monoclinic ordered Zn3Mo0.5W0.5N4 (Pm, #6)
functional: PBEsol+U
me*: 1.53 m_0